First-principles data

Formula & Symmetry & System & Method & Remark & Isotropic HFCC of titanium-47 [MHz] & A_dip(⁴⁷Ti) (A∥ = A_iso + 2A_dip) [MHz] \\
\hline
rutile titanium(IV) oxide & P42/mnm & Tc_Ti center, charge +2, spin 1/2, about C2 symmetry, nucleus: Ti with 6 O at 1.93 to 2.07 Å, 3.63 Å from the atom with the most spin, mean of 4 alike & PBEsol on HSE06 geometries & hardly checked against measurements for such a metal & -3.60 & -0.47 \\